PdTl2Br2Cl4 in I4/mmm, (100) surface, 10.4-Å-thick slab / r2SCAN / conduction band minimum below the vacuum level 6.23 eV